## La$_2$ScLuO$_6$ in Pm, -0.5% uniaxial strain along [001]
PBE results
distance from Sc to its farthest first-shell neighbor: 2.049 angstrom
⟨ε$_⊥$⟩: 0.158 %

## YScInN3 in C2/m, at 8 GPa
r2SCAN results
distance from Sc to its farthest first-shell neighbor: 2.339 angstrom
dilatation ΔV/V: -3.932 %